Computed values

## Sn2Se3 (R-3m), sheet, 1 layer
HSE06+D3(BJ) results
remark: doubtful: it includes the strain energy of another functional's geometry
formation energy: -0.33 eV/atom

## silicon dioxide (Cmc21, no. 36)
DFT-HSE06 results
formation energy: -2.93 eV/atom
lab value: SiO2 (α): formation enthalpy -910.7 kJ/mol (single crystal, 298.15 K, calorimetry)

## MoIr2Al (P4/mmm)
PET-OMAD-S (machine-learned potential) results
formation energy: -0.60 eV/atom

## Pd3TeS2 (R32)
PET-OMAD-S (machine-learned potential) results
formation energy: -0.25 eV/atom

## In3BAs2Sb2 (Cm, no. 8)
MACE-MPA-0+D3(BJ) (machine-learned potential) results
formation energy: 0.08 eV/atom

## Sn6Se2S3 (C2, no. 5)
DFT-r2SCAN results
formation energy: -0.27 eV/atom

## Ba2AuN2 (C2/c, no. 15)
DFT-HSE06 results
remark: doubtful: it includes the strain energy of another functional's geometry
formation energy: -0.49 eV/atom

## LaIr2Al3 (Cmcm, no. 63)
N12 results
remark: doubtful: it includes the strain energy of another functional's geometry
formation energy: -0.87 eV/atom

## ordered CaGa2Sn0.75Ge0.25 (I4/mmm, no. 139)
AM05 results
remark: doubtful: it includes the strain energy of another functional's geometry
formation energy: -0.34 eV/atom

## Ru4FeGa5 (P4/mmm, no. 123)
DFT (LDA) results
remark: doubtful: it includes the strain energy of another functional's geometry
formation energy: -0.25 eV/atom

## Y2Zn2Al (P4/mbm)
rMS-RPBEl results
remark: doubtful: it includes the strain energy of another functional's geometry
formation energy: -0.41 eV/atom

## La2AlSi (P21/m, no. 11)
r2SCAN+SOC results
remark: doubtful: it includes the strain energy of another functional's geometry
formation energy: -0.66 eV/atom